Task: estimate the HSE06+rVV10 on r²SCAN+rVV10 geometries result for one Pt atom on substrate-free graphene with a V6 hole (one C6 ring removed) and one H attached to each of its 6 rim atoms (remark: not checked against measurements).
Answer: penetration barrier through the sheet from the landing site 1.27 eV

Task: estimate the RPBE + Boltzmann transport result for tetragonal Ta2Be in I4/mcm, No. 140 (remark: the same calculation in r2SCAN missed its lab check; the mean free path is too short for Boltzmann transport to be reliable).
Answer: phonon-limited electrical resistivity along a at 373 K 51.5 uOhm cm, electron-phonon resistivity at 373 K along [001] 31.5 uOhm cm and average electrical resistivity over crystal directions at 373 K, phonon scattering only 42.5 uOhm cm

Task: estimate the GGA-PBEsol result for a single molybdenum adatom on a pseudomorphic ruthenium monolayer on molybdenum (110) (remark: not checked against measurements; the added element's arrangement is assumed).
Answer: adatom migration barrier for hopping in the most favorable direction 0.640 eV and Ea for exchange with a surface atom 0.665 eV

Task: estimate the RPBE//rev-vdW-DF2 result for the reaction H2* + Cl* → HCl* + H* on Si-terminated IrSi(011) (axes b < a < c) (remark: not checked against measurements).
Answer: ΔrE for separately adsorbed species 0.84 eV

Task: estimate the LAK on r²SCAN geometries result for an O atom (bonded to 2 Ga and 1 Zn at 1.82 to 2.05 Å) in amorphous Ga-Zn oxide (Ga:Zn = 1:2) (defect-free, quenched sample 2) (remark: such values missed their lab check; a learned potential made the glass; the sign means little, as η is near 1).
Answer: electric quadrupole coupling constant C_Q of the O-17 nucleus 4.71 MHz

Task: estimate the PBEsol on r²SCAN+rVV10 geometries result for (111)-oriented polar orthorhombic Hf0.5Zr0.5O2 (space group Pca2_1) between short-circuited (0001)-oriented ruthenium electrodes (6 cation planes thick, ordered alloy, hcp Ru strained to fit the film, abrupt single-domain model, polarization counted from cubic fluorite, with Y in place of all the outermost cations and 1/2 O removed for each outermost cation at its top interface) (remark: not checked against measurements; such voltages were far off in lab checks, mostly with the wrong sign).
Answer: built-in voltage Vbi (top minus bottom electron barrier, D = 0) 0.42 V

Q: What does ωB97M-V//ωB97X-D3(BJ) give for the gas-phase dissociative ionization e⁻ + CH2=CF → CF + CH2⁺ + 2 e⁻ (parent molecule: 1-fluorovinyl radical) (remark: not checked against measurements)?
A: The thermochemical reaction threshold ΔE(0 K) is 15.60 eV.

Task: estimate the harmonic transition-state theory on optB88-vdW//rev-vdW-DF2 result for the SiF2I2* → SiF2I* + I* step on the Si-terminated RhSi(011) slab (MnP prototype, axes b < a < c) (remark: the same calculation in rev-vdW-DF2 missed its lab check on barriers).
Answer: log10 of the rate constant of the forward reaction in s⁻¹ at 200 °C 11.8, log10 of the rate constant of the forward reaction in s⁻¹ at 300 °C 12.0, log10 of the rate constant of the forward reaction in s⁻¹ at 400 °C 12.2, 300 °C reverse rate constant per site at unit coverages, log10(k/s⁻¹) -1.0 and log10 of the reaction probability per incident gas molecule at 300 °C 0.0

Task: estimate the r²SCAN ΔSCF on r²SCAN+rVV10 geometries result for an O atom (in O3; bonded to 2 O) of reacted O3 (turned into CH3O3 (with CH3 from the slab, on Si)) on CH3-functionalized α-cristobalite SiO2(101) with 4.9 Si–CH3 sites/nm² (at a coverage of 0.61/nm²) (remark: not checked against measurements; other products may be lower; less sure, as electrons probably drifted into a level that the hole pulls down).
Answer: core-level O 1s binding-energy shift (relative to O bonded to 2 O in gaseous O3) -7.29 eV and final-state (screening) part of the O 1s shift (relative to O bonded to 2 O in gaseous O3) -2.31 eV

Q: What does PBE0-D3(BJ) give for the gas-phase reaction Ti(OMe)4 + NH3 → Ti(NH2)(OMe)3 + MeOH?
A: The imaginary frequency of the transition state (absolute value) is 861 cm^-1, the r‡(N···H), breaking is 1.341 Å, the r‡(Ti···O), breaking is 2.135 Å, the O-H distance of the forming bond at the TS is 1.146 Å and the Ti-N distance of the forming bond at the TS is 2.108 Å.

Task: estimate the r²SCAN-D4//ωB97X-D3(BJ) result for the gas-phase dissociative electron attachment e⁻ + SnCl2(OMe2) → SnCl(OMe2)⁻ (as loosely held pieces) + Cl (remark: not checked against measurements).
Answer: thermochemical reaction threshold ΔE(0 K) 3.03 eV

Q: What does DD-PBE0 give for V_O in low-density a-InGaZnO4 (5.53 g/cm³) (Δμ = 0 relative to ½O2, EF = CBM, sample 7 with 168 atoms) (remark: a learned potential made the glass; not checked against measurements; corrected for the glass's own relaxation)?
A: The site-minimum formation energy, charge 0 is 2.51 eV.

Task: estimate the LAK with a full core hole on r²SCAN geometries result for an O atom (neighbours Zn at 1.95 Å (which has 4 O), Zn at 2.00 Å (4 O), Zn at 2.03 Å (4 O), Zn at 2.10 Å (4 O)) in non-crystalline In-Zn oxide of metal composition In:Zn = 1:3 (defect-free, melt-quenched sample 4, broadened by 1 eV, energy scale aligned to the experimental peak of ZnO) (remark: not checked against measurements; a learned potential made the glass).
Answer: peak absorption cross section at the oxygen K edge (1st peak out of 2) 1.35 Mb and oxygen K-edge photoabsorption cross section at peak 2 of 2 0.59 Mb

Task: estimate the PBEsol + a Boltzmann size-effect model result for cubic Li2PdIn in F-43m, No. 216 (orientation-averaged, single crystal, diffuse surface scattering (p = 0)) (remark: not checked against measurements; its bulk resistivity comes from a calculation that missed its lab check).
Answer: line resistivity at 295 K (5 nm CD, aspect ratio 1) 25.2 uOhm cm, line resistivity at 295 K (10 nm CD, aspect ratio 1) 16.5 uOhm cm, line resistivity at 295 K (20 nm CD, aspect ratio 1) 12.1 uOhm cm and line resistivity at 295 K (50 nm CD, aspect ratio 1) 9.57 uOhm cm

Task: estimate the RPBE on rescaled PBEsol geometries result for the (557) surface of Rh in Fm-3m (unreconstructed, vicinal to (111)) (remark: not checked against measurements).
Answer: E_vac − EF 4.81 eV
Experimentally, Rh (fcc, Fm-3m) has a work function of 4.68 eV (thermal work function).

Q: What does ωB97M-V//ωB97X-D3(BJ) give for the abstraction reaction SiHCl3 + CH3 → SiCl3 + CH4 in the gas phase?
A: The enthalpy of reaction at 298 K is -50.5 kJ/mol, the Gibbs free energy of reaction at 100 °C and 1 bar is -49.1 kJ/mol, the Gibbs free energy of reaction at 200 °C and 1 bar is -48.3 kJ/mol, the Gibbs free energy of reaction at 300 °C and 1 bar is -47.4 kJ/mol and the Gibbs free energy of reaction at 400 °C and 1 bar is -46.3 kJ/mol.

Q: What does DD-r²SCAN give for a pair made of a F interstitial defect and a Si vacancy in diamond cubic silicon (most stable geometry for each charge state)?
A: The relaxation volume (charge state +1, electron reservoir at the VBM) is 1.7 Å^3, the relaxation volume at charge +1, Fermi level at the bottom of the conduction band is -1.0 Å^3, the minimum dE_f/dε over defect orientations for biaxial tensile strain in the (001) plane, q = +1, EF at the VBM is -13 meV/%, the (dE_f/dε_∥)_max over orientations, (001) biaxial strain, tension positive, q = +1, EF = E_VBM is -13 meV/%, the strain derivative of the defect formation energy for uniaxial stress along [110] (tensile strain positive), charge state +1, EF at the VBM, minimum over defect orientations is -45 meV/% and the strain coefficient of the formation energy (tension positive) for uniaxial loading along [110] with free lateral relaxation, most positive over orientations, charge +1, Fermi level at EV is 33 meV/%.

Q: What does r²SCAN ΔSCF on r²SCAN+rVV10 geometries give for a C atom (in C5HF6O2, which has no bond to the surface; bonded to 3 F and C; one of 2 alike) of reacted hexafluoroacetylacetone (enol) (split into C5HF6O2 (with no bond to the surface) and H (on N)) on β-Si3N4(0001) with 6.0 NH2 and 6.0 NH per nm² (coverage 0.67 per nm²) (remark: not checked against measurements; other products may be lower)?
A: The C 1s core-level shift (CLS) referenced to C in gas-phase hfacH bound to 3 F and C with bond lengths to heavy atoms of 1.32, 1.34, 1.35 and 1.54 Å is -2.79 eV, the initial-state part of the C 1s shift (relative to C bonded to 3 F and C in gaseous Hhfac, 1.32, 1.34, 1.35 and 1.54 Å from its heavy neighbours) is -1.87 eV and the final-state (screening) part of the C 1s shift (relative to C bonded to 3 F and C in gaseous Hhfac, 1.32, 1.34, 1.35 and 1.54 Å from its heavy neighbours) is -0.92 eV.

Task: estimate the r²SCAN result for Y,Ta-codoped polar orthorhombic Hf0.5Zr0.5O2 (Pca2₁) with 12.5% Y and 12.5% Ta on the cation sites (unstressed, a single quasi-random Hf12Zr12Y4Ta4O64 supercell, uniform P reversal in which polar and spacer layers trade places) (remark: the same calculation in r2SCAN+rVV10 missed its lab check; another path to the same state is lower; real films switch at far lower fields).
Answer: forward intrinsic coercive field (maximum-slope estimate from the switching path) 8.6 MV/cm and backward-switching intrinsic Ec, from the steepest gradient of the energy–polarization path 11.4 MV/cm

Q: What does HSE give for a pair made of a H interstitial defect and C-site N in zincblende silicon carbide (most stable geometry for each charge state) (remark: the pair may not be bound; not checked against measurements)?
A: The defect level E(+2/0) − Ev, hydrostatic strain with ΔV/V₀ = -1.5% is 1.191 eV, the defect level E(+2/0) − Ev, hydrostatic strain with ΔV/V₀ = +1.5% is 1.191 eV, the thermodynamic transition level +2/0 above the valence band edge for -2% biaxial strain on (001), in the most stable defect orientation is 1.119 eV, the thermodynamic transition level +2/0 above the valence band edge for +2% biaxial strain on (001), in the most stable defect orientation is 1.071 eV, the (+2/0) charge transition level above the VBM at -1% strain under uniaxial stress along [110], most favorable defect orientation is 1.125 eV and the (+2/0) charge transition level above the VBM at +1% strain under uniaxial stress along [110], most favorable defect orientation is 1.162 eV.

Task: estimate the r²SCAN result for an O atom (bonded to 1 In, 2 Ga and 1 Zn; to 1 In and 2 Ga without the defect; 2.27 Å from the defect) at an O vacancy (charge +2; the missing O was bonded to 1 In, 1 Ga and 1 Zn; nearest metals Zn at 2.4 Å, In at 2.5 Å, Ga at 2.8 Å, Zn at 3.1 Å and Zn at 3.3 Å) in amorphous multicomponent oxide with In, Ga and Zn cations in a mole ratio of 1:3:2 (remark: such values missed their lab check; a learned potential made the glass).
Answer: electric quadrupole coupling constant C_Q of the O-17 nucleus -2.62 MHz and asymmetry parameter of the nuclear quadrupole interaction 0.78

Task: estimate the RPBE//r²SCAN+rVV10 result for the reaction Al* + 3 F* + 3 Sn(acac)2(g) → Al vacancy + Al(acac)3(g) + 3 SnF(acac)(g) at a top Al atom (originally bonded to 4 F and 2 O) on AlOF (amorphous) (with surface reconstruction, 1.39 nm² surface cell) (remark: r2SCAN+rVV10 missed its lab check on which materials etch; one site of one small amorphous model).
Answer: overall reaction energy per removed atom 1.14 eV

Task: estimate the RPBE//rev-vdW-DF2 result for CH3C(O)2CHC(CH)O_ads on ruthenium (10-11) (remark: the same calculation in rev-vdW-DF2 missed its lab check).
Answer: ΔE_form with CH4, H2O and H2 gases as the energy reference 7.27 eV

Q: What does RPBE on r²SCAN geometries give for one impact of a neutral 15 eV He atom on pristine W(100) (incident along the normal, on a line that passes 1.65 Å from W at the top and 1.80 Å from W at the top, slab at 0 K, at the moment of the greatest force on the projectile) (remark: not checked against measurements; one trajectory, not a mean)?
A: The potential energy with respect to the substrate at rest and the projectile at infinite separation is 14.57 eV.